crystal  case  theory  remark  result
reaction Ru(C2H5)Cp(CO)2* → Ru(cyclo[CCHCHCHCH])(C2H5)(CO)2* + H* on Ru(10-15) precovered with 8.9 NH per nm²  A = 1.69 nm²  RPBE//rev-vdW-DF2  -  saddle-point energy with respect to the gaseous reactant 2.38 eV
the reaction Ti(CH3CH(CH3)O)4* → Ti(CH3CH(CH3)O)3(CH3C(CH3)O)* + H* on Si-terminated C49-TiSi2(021) (axes a < c < b)  -  RPBE//rev-vdW-DF2  -  saddle-point energy with respect to the gaseous reactant 2.18 eV
surface reaction HCOOH_ads → HCOO_ads + H_ads on Mo(110) with 8.9 × 10¹⁴ cm⁻² of preadsorbed Cl  A = 1.12 nm²  r²SCAN+rVV10//rev-vdW-DF2  the same calculation in rev-vdW-DF2 missed its lab check on clean surfaces' barriers; the layer rearranges into a higher form than its reference, and a lower one may exist; any barrier to entering the layer is left out  saddle-point energy with respect to the gaseous reactant 0.05 eV
F transfer from adsorbed SiF₃N(CH₃)₂ to the Mo/Si-terminated tetragonal MoSi₂(110) surface to give SiF₂N(CH₃)₂* and F*  -  RPBE//rev-vdW-DF2  DFT didn't follow the whole path  saddle-point energy with respect to the gaseous reactant 1.00 eV
reaction CO* → C* + O* on Rh(111) precovered with 4.0 CHC per nm²  A = 1.01 nm²  optB88-vdW//rev-vdW-DF2  the same calculation in rev-vdW-DF2 missed its lab check on clean surfaces' barriers; the barrier may be too high, as the path starts above the reactants' lowest state; the surface itself rearranges; the layer rearranges into a higher form than its reference, and a lower one may exist  saddle-point energy with respect to the gaseous reactant 1.39 eV; transition-state energy relative to that on the clean surface, both referenced to the gas phase 0.55 eV
the reaction BH2OC(CH3)(CHC(CH3)(O))* → acac* + BH2* on Ir(211)  acac: acetylacetonate  r²SCAN+rVV10//rev-vdW-DF2  the same calculation in rev-vdW-DF2 missed its lab check; the barrier may be far too high, as the path may not begin at the reactant's lowest pose; the saddle is mainly another motion than the bond's breaking; further bonds break past the saddle  saddle-point energy with respect to the gaseous reactant -2.46 eV